Calculated properties

crystal & system & method & remark & formation energy in charge state +1 [eV] & formation energy in charge state -1 [eV] \\
\hline
N on O's site in amorphous InGaZnO4 (cooled at 3 K/ps) & at an O site originally bonded to In at 2.06 Å, In at 2.09 Å, In at 2.10 Å, Fermi level at the conduction band minimum, against ½N2 and ½O2 & DFT (r2SCAN) & a learned potential made the glass; not checked against measurements, and a related check on crystals missed; one site in one model & 5.74 & 4.51 \\